| Crystal | Symmetry | Case | Functional | Remark | Isotropic ⁹¹Zr hyperfine coupling a [MHz] |
|---|---|---|---|---|---|
| monoclinic zirconium oxide | P2₁/c | Mg dopant on a Zr site paired with a Cl dopant on an O site, charge -2, spin 1/2, on the O site with 3 Zr at a mean 2.09 Å, about C1 symmetry, nucleus: Zr with 7 O at 2.03 to 2.28 Å, 3.98 Å from the atom with the most spin | DD-PBE0 on HSE06 geometries | hardly checked against measurements for such a metal; much of the isotropic part may be the PAW potential's error; the isotropic part is numerically unsure by about 3 MHz; the orbital term is left out, and may be large; the isotropic part lacks core polarization | 5.51 |
| α-quartz silicon dioxide | - | Zr dopant on a Si site paired with a Zr dopant on a Si site, charge +1, spin 1/2, about C1 symmetry, nucleus: Zr with 4 O at 1.91 to 2.10 Å, part of the defect, 2.1 Å from the atom with the most spin | r2SCAN on HSE06 geometries | the isotropic part is numerically unsure by about 3 MHz; the isotropic part lacks core polarization; in a test radical the isotropic part was over 25% off the all-electron value | 14.2 |
| HfZrO₄ (HZO) | Pc | Si dopant on a Hf site paired with a Sc dopant on a Hf site, polar orthorhombic phase, Hf and Zr in alternate (001) planes, charge 0, spin 1/2, about C1 symmetry, nucleus: Zr with 7 O at 2.04 to 2.34 Å, 3.53 Å from the atom with the most spin | r2SCAN on HSE06 geometries | a lower, rearranged state exists; the isotropic part is numerically unsure by about 3 MHz; the isotropic part lacks core polarization; in a test radical the isotropic part was over 25% off the all-electron value | 3.59 |
| zircon-type ZrSiO₄ | - | O vacancy paired with an Al dopant on a Si site, charge +2, spin 1/2, about C1 symmetry, nucleus: Zr with 8 O at 2.11 to 2.31 Å, 2.18 Å from the atom with the most spin | r2SCAN on HSE06 geometries | the isotropic part is numerically unsure by about 3 MHz; the isotropic part lacks core polarization; in a test radical the isotropic part was over 25% off the all-electron value | 10.3 |
| wurtzite AlN | P63mc | Ca on Al's site next to Zr on Al's site, charge +1, spin 1/2, about C1 symmetry, nucleus: Zr with 4 N at 1.99 to 2.07 Å, part of the defect, 4.73 Å from the atom with the most spin | PBEsol on HSE06 geometries | the isotropic part is numerically unsure by about 3 MHz; the isotropic part lacks core polarization | -0.06 |
| sapphire (aluminium oxide) | - | Zr dopant on an Al site paired with a Si dopant on an Al site, charge +1, spin 1/2, about C1 symmetry, nucleus: Zr with 6 O at 1.99 to 2.19 Å, part of the defect and with the most spin | DFT-HSE06 | hardly checked against measurements for such a metal; this charge is never the stable one; much of the isotropic part may be the PAW potential's error; the isotropic part is numerically unsure by about 3 MHz; the orbital term is left out, and may be large; the isotropic part lacks core polarization | 135 |
| monoclinic hafnium dioxide | - | Zr dopant on a Hf site paired with a Zr dopant on a Hf site, charge -1, spin 1/2, about C1 symmetry, nucleus: Zr with 7 O at 2.10 to 2.27 Å, part of the defect, 3.29 Å from the atom with the most spin | r2SCAN on HSE06 geometries | hardly checked against measurements for such a metal; much of the isotropic part may be the PAW potential's error; the isotropic part is numerically unsure by about 3 MHz; the orbital term is left out, and may be large; the isotropic part lacks core polarization; in a test radical the isotropic part was over 25% off the all-electron value | 39.8 |